Simulation summary

## amorphous In-Ga-Zn oxide (In:Ga:Zn = 2:1:3), O atom (bonded to 1 In, 1 Ga and 2 Zn; 2.86 Å from the defect) at an O vacancy holding two H (charge +2; as one H on metal and a hydroxyl; the missing O was bonded to 3 In and 1 Zn; nearest metals In at 2.0 Å, Zn at 2.3 Å, In at 2.4 Å, In at 2.8 Å and Zn at 2.8 Å)
LAK on r2SCAN geometries results
remark: such values missed their lab check; a learned potential made the glass
quadrupole coupling C_Q of ¹⁷O: -1.77 MHz

## amorphous gallium zinc oxide with an atomic Ga:Zn ratio of 2:1, O atom (bonded to 3 Ga at 1.86 to 1.91 Å), defect-free, quenched sample 4
LAK on r2SCAN geometries results
remark: such values missed their lab check; a learned potential made the glass
quadrupole coupling C_Q of ¹⁷O: 3.70 MHz

## glassy In$_2$O$_3$, O atom (bonded to 4 In; 3.25 Å from the defect) at two interstitial H from a split H2 (charge 0; as one H on metal and a hydroxyl; the metals nearest to either H are In at 1.9 Å, In at 2.1 Å, In at 2.6 Å, In at 2.6 Å and In at 3.1 Å)
r²SCAN results
remark: such values missed their lab check; a learned potential made the glass; includes a lasting rearrangement of the glass
quadrupole coupling C_Q of ¹⁷O: -2.15 MHz
field-gradient asymmetry η: 0.45

## amorphous gallium zinc oxide with an atomic Ga:Zn ratio of 5:1, O atom (bonded to 2 Ga and 2 Zn; 2.78 Å from the defect) at an O vacancy with one H 2.9 Å away (charge -1; as H on metal; the missing O was bonded to 3 Ga; the metals nearest to the vacant site are Ga at 1.6 Å, Ga at 1.6 Å, Ga at 2.1 Å, Ga at 3.4 Å and Ga at 3.4 Å)
HSE06 on r2SCAN geometries results
remark: such values missed their lab check; a learned potential made the glass; metals trap two of the electrons
quadrupole coupling C_Q of ¹⁷O: -1.79 MHz

## amorphous In-Ga-Zn-O (In:Ga:Zn = 5:1:6), O atom (bonded to 1 In and 3 Zn at 1.94 to 2.22 Å), defect-free, quenched sample 5
r2SCAN with semicore states results
remark: such values missed their lab check; a learned potential made the glass
quadrupole coupling C_Q of ¹⁷O: 1.32 MHz

## amorphous InGaZnO4 (cooled at 270 K/ps), O atom (bonded to 1 In, 1 Ga and 1 Zn; 3.60 Å from the defect) at interstitial H (charge +1; as a hydroxyl; nearest metals Zn at 2.6 Å, In at 2.6 Å, In at 2.7 Å, Zn at 2.9 Å and Ga at 3.2 Å)
r²SCAN results
remark: such values missed their lab check; a learned potential made the glass; includes a lasting rearrangement of the glass
quadrupole coupling C_Q of ¹⁷O: 5.25 MHz
field-gradient asymmetry η: 0.20

## amorphous indium zinc oxide with an atomic In:Zn ratio of 5:1, O atom (bonded to 4 In at 2.21 to 2.29 Å), defect-free, quenched sample 7
r2SCAN with semicore states results
remark: such values missed their lab check; a learned potential made the glass
quadrupole coupling C_Q of ¹⁷O: 2.53 MHz

## amorphous indium gallium oxide with an atomic In:Ga ratio of 1:2, O atom (bonded to 3 Ga; 2.99 Å from the defect) at an O vacancy (charge 0; the missing O was bonded to 1 In and 2 Ga; nearest metals Ga at 1.7 Å, In at 1.8 Å, Ga at 2.4 Å, Ga at 3.4 Å and Ga at 3.4 Å)
LAK on r2SCAN geometries results
remark: such values missed their lab check; a learned potential made the glass; it may ionize in a larger cell
quadrupole coupling C_Q of ¹⁷O: 5.73 MHz